Simulation summary

Calculations on a neutral Te-site vacancy (2-fold site) in PtTaTe5 in P21/m, No. 11 (pure-element reservoirs, 28-atom supercell) with BEEF-vdW (remark: doubtful: it includes the strain energy of another functional's geometry) yield a formation enthalpy of 1.51 eV.

Calculations on a neutral Fe-site vacancy (next to 3 Fe, 8 Ni and 1 Si) in Fe5Ni6Si in C2/m, No. 12 (pure-element reservoirs, 24-atom supercell) with r2SCAN meta-GGA yield a formation enthalpy of 1.61 eV.

With r²SCAN+D4, we obtain for a neutral S vacancy (site 1 of 5) in Cd4Zn3S5Te2 in R3m (42-atom cell, from the pure elements) a formation enthalpy of 2.91 eV.

With HSE06 hybrid DFT, we obtain for a neutral Zn-on-Mg antisite defect (4-fold site) in Al4Mg5Zn4 in P-1, No. 2 (pure-element reservoirs, 26-atom supercell) (remark: doubtful: it includes the strain energy of another functional's geometry) a formation enthalpy of -0.12 eV.

With SG4, we obtain for a neutral Al-site vacancy (next to 6 Al, 1 Pt and 7 Rh) in Al6PtRh5 in Cmmm, No. 65 (pure-element reservoirs, 36-atom supercell) (remark: doubtful: it includes the strain energy of another functional's geometry) a formation enthalpy of 2.57 eV.

With r²SCAN+D3(BJ)-ATM, we obtain for a neutral N interstitial in Ti5O in C2/c (36-atom cell, Ti-rich) (remark: doubtful: it includes the strain energy of another functional's geometry) a formation enthalpy of -4.26 eV.

With HSE06 hybrid DFT, we obtain for a neutral Co-site vacancy in CoIr2Ru in I-4m2, No. 119 (pure-element reservoirs, 32-atom supercell) (remark: doubtful: it includes the strain energy of another functional's geometry) a formation enthalpy of 1.16 eV.

Calculations on a neutral Mg vacancy (next to 4 Ca and 8 Mg) in CaMg5La2 in C2/m (32-atom cell, from the pure elements) with DFT (PBEsol) yield a formation enthalpy of 1.41 eV.

With rVV10, we obtain for a neutral S-site vacancy (site 1 of 2) in Hf3S4Se2 in P31m, No. 157 (pure-element reservoirs, 27-atom supercell) a formation enthalpy of 4.04 eV.

Calculations on a neutral interstitial C atom in Au3In in Pm-3m, No. 221 (supercell size: 32 atoms, chemical potential limit: Au-rich) with OFR2 (remark: doubtful: it includes the strain energy of another functional's geometry) yield a formation enthalpy of 3.27 eV.

Calculations on a neutral Ba-site vacancy in BaI6Pb2 in R-3m, No. 166 (pure-element reservoirs, 36-atom supercell) with r²SCAN+D3(BJ) (remark: doubtful: it includes the strain energy of another functional's geometry) yield a formation enthalpy of 8.07 eV.

Calculations on a neutral Pt-on-Rh antisite defect in Pt5RhY2 in Pbam, No. 55 (pure-element reservoirs, 32-atom supercell) with DFT (PBEsol) yield a formation enthalpy of -0.69 eV.

With DFT (PBEsol), we obtain for a neutral W-site vacancy (site 2 of 3) in NbTa2W5 in Pmm2, No. 25 (pure-element reservoirs, 32-atom supercell) a formation enthalpy of 3.94 eV.

Calculations on a neutral La-site vacancy in Ag2LaPd4 in I4/mmm, No. 139 (pure-element reservoirs, 28-atom supercell) with AM05 (remark: doubtful: it includes the strain energy of another functional's geometry) yield a formation enthalpy of 5.60 eV.

Calculations on a neutral Hf vacancy in ScHfPt4In2 in P-6m2 (32-atom cell, from the pure elements) with PET-MAD-S 1.6 (machine-learned potential) yield a formation enthalpy of 4.00 eV.

With HSE06 hybrid DFT, we obtain for a neutral Te-site vacancy (site 2 of 3) in Mo4Se5Te3 in Pm, No. 6 (pure-element reservoirs, 24-atom supercell) (remark: doubtful: it includes the strain energy of another functional's geometry) a formation enthalpy of 2.57 eV.

With vdW-DF-C09, we obtain for a neutral W-on-Ta antisite defect (3-fold site) in C3NbTa2W in R3m, No. 160 (pure-element reservoirs, 28-atom supercell) (remark: doubtful: it includes the strain energy of another functional's geometry) a formation enthalpy of 0.77 eV.

With PET-OMAD-S+D3(BJ) (machine-learned potential), we obtain for a neutral In-site vacancy (site 1 of 4) in In2SSe in Imm2, No. 44 (pure-element reservoirs, 32-atom supercell) a formation enthalpy of 2.19 eV.

Calculations on a neutral Br-site vacancy (2-fold site) in Br4RbSTa in C2, No. 5 (pure-element reservoirs, 28-atom supercell) with SevenNet-l3i5+D3(BJ) (machine-learned potential) yield a formation enthalpy of 2.06 eV.

With DFT (PBEsol), we obtain for a neutral Ga-on-B antisite defect in As4BGaIn2 in Pmm2, No. 25 (pure-element reservoirs, 32-atom supercell) a formation enthalpy of -1.77 eV.

Calculations on a neutral N-site vacancy (site 1 of 3) in Al4Ga2N3P3 in P3m1, No. 156 (pure-element reservoirs, 48-atom supercell) with PET-OMat-S (machine-learned potential) yield a formation enthalpy of 3.61 eV.

Calculations on a neutral Au vacancy in CsAuCdSe2 in C2/m (30-atom cell, from the pure elements) with HSE06 hybrid DFT (remark: doubtful: it includes the strain energy of another functional's geometry) yield a formation enthalpy of 1.73 eV.

With DFT (PBEsol), we obtain for a neutral F interstitial in In5AlN3P3 in P3m1 (36-atom cell, from the pure elements) a formation enthalpy of -1.88 eV.

Calculations on a neutral Ge vacancy (12-fold site) in LaGe3 in R-3m (48-atom cell, Ge-rich) with PET-MAD-S 1.6 (machine-learned potential) yield a formation enthalpy of -0.09 eV.

Calculations on a neutral vanadium-site vacancy in Ag2AuS4V in I-42m, No. 121 (pure-element reservoirs, 32-atom supercell) with MS0 (remark: doubtful: it includes the strain energy of another functional's geometry) yield a formation enthalpy of 4.77 eV.

Calculations on a neutral Sc-on-Ir antisite defect in L12 Ir3Sc (supercell size: 32 atoms, chemical potential limit: Sc-rich) with DFT (PBEsol) yield a formation enthalpy of -0.91 eV.

Calculations on a neutral Al-site vacancy in AlGa2InP4 in Pmm2, No. 25 (pure-element reservoirs, 32-atom supercell) with MACE-MPA-0 (machine-learned potential) yield a formation enthalpy of 3.29 eV.

With TM, we obtain for a neutral Pt vacancy in BaPtSn3 in I4mm (25-atom cell, from the pure elements) (remark: doubtful: it includes the strain energy of another functional's geometry) a formation enthalpy of 1.95 eV.

With r2SCAN meta-GGA, we obtain for a neutral interstitial H atom in AsCa2Cu2Sb in P-6m2, No. 187 (pure-element reservoirs, 24-atom supercell) a formation enthalpy of 0.33 eV.

Calculations on a neutral Se-site vacancy (next to 1 Mn) in CsGdMnSe3 in Cmcm, No. 63 (pure-element reservoirs, 36-atom supercell) with DFT (PBEsol) (remark: not the ground state) yield a formation enthalpy of 3.31 eV.

Calculations on a neutral Sb-on-Ca antisite defect in Ca2InPd4Sb3 in P-4m2, No. 115 (pure-element reservoirs, 30-atom supercell) with PET-OMAD-S (machine-learned potential) yield a formation enthalpy of 2.71 eV.

With HSE06 hybrid DFT, we obtain for a neutral Zn-site vacancy in Au2Pd5Zn2 in C2/m, No. 12 (pure-element reservoirs, 36-atom supercell) (remark: doubtful: it includes the strain energy of another functional's geometry) a formation enthalpy of 2.42 eV.